1. Si8Ge3C3Sn2 in P3m1, -1% uniaxial strain along [0001]: DFT (r2SCAN) density of states within about 0.4 eV of the Fermi energy 0.158 states/eV per atom, strain energy 1.239 meV/atom, uniaxial tensile stress (negative in compression) -2.216 GPa